DFT results

| formula | system | theory | remark | result |
|---|---|---|---|---|
| silicon nitride wet-etch step in which water, aided by HF, cleaves the Si-N bond of the model cluster Si(NHSiH3)2F-NHSiH3 in aqueous solution | 3 extra explicit H2O, [etchant] = 1 M, associative pathway | LC-ωPBE-D3(BJ)/SMD//B3LYP-D4 | this method missed its lab check | Gibbs energy of the reactant complex relative to the separated reactants (25 °C) 30.1 kJ/mol; Gibbs energy of the first transition state relative to the separated reactants (Si-O forms, 25 °C) 58.2 kJ/mol; Gibbs energy of the first intermediate relative to the separated reactants (adduct, 25 °C) 46.3 kJ/mol; Gibbs energy of the second transition state relative to the separated reactants (2 H transfers, 25 °C) 56.3 kJ/mol; Gibbs energy of the second intermediate relative to the separated reactants (adduct, 25 °C) 21.3 kJ/mol; Gibbs energy of the third intermediate relative to the separated reactants (adduct, 25 °C) 24.2 kJ/mol |
| H2PO4⁻-mediated Si–O bond scission in the SiO2 model cluster Si(OH)F2-OSiH3 in water | 3 extra explicit H2O, [etchant] = 1 M, associative pathway | ωB97M-V/SMD//B3LYP-D4 | this method missed its lab check | Gibbs energy of the reactant complex relative to the separated reactants (25 °C) 1.3 kJ/mol; Gibbs energy of the first transition state relative to the separated reactants (Si-O forms, 25 °C) 6.1 kJ/mol; Gibbs energy of the intermediate relative to the separated reactants (adduct, 25 °C) -1.7 kJ/mol; Gibbs energy of the second transition state relative to the separated reactants (Si-O breaks and H transfer, 25 °C) 36.1 kJ/mol; Gibbs energy of the product complex relative to the separated reactants (25 °C) 13.2 kJ/mol |
| Ga(OH)2(H2O)–SbH2 + H2O (aqueous Ga–Sb cleavage, GaSb cluster model) | extra explicit H2O: 3, medium: pure water, reaction: hydrolysis | LC-ωPBE-D3(BJ)/SMD//B3LYP-D4 | this method missed its lab check; includes the metal's uptake of water; the metal may hold too few waters | Gibbs energy of the reactant complex relative to the separated reactants (25 °C) -3.2 kJ/mol; Gibbs energy of the first transition state relative to the separated reactants (H transfer, 25 °C) 84.3 kJ/mol; Gibbs energy of the intermediate relative to the separated reactants (with the bond whole and no new group other than water on the metal, 25 °C) 36.5 kJ/mol; Gibbs energy of the second transition state relative to the separated reactants (Ga-O forms and Ga-Sb breaks, 25 °C) 49.4 kJ/mol; Gibbs energy of the product complex relative to the separated reactants (25 °C) 3.7 kJ/mol |
| aqueous oxidation of the Si-Si bond of SiH2(OH)-Si(SiH3)2GeH3 (a cluster model of SiGe) by HO2⁻ | extra explicit H2O: 3, etchant: 1 mol/L, reaction type: multistep oxidation | ωB97M-V/SMD//B3LYP-D4 | this method missed its lab check | Gibbs energy of the reactant complex relative to the separated reactants (25 °C) -7.5 kJ/mol; Gibbs energy of the first transition state relative to the separated reactants (Si-O forms, 25 °C) 16.7 kJ/mol; Gibbs energy of the intermediate relative to the separated reactants (adduct, 25 °C) -2.9 kJ/mol; Gibbs energy of the second transition state relative to the separated reactants (Si-O forms, Si-Si breaks, O-O breaks and H transfer, 25 °C) 7.4 kJ/mol; Gibbs energy of the product complex relative to the separated reactants (25 °C) -513.1 kJ/mol |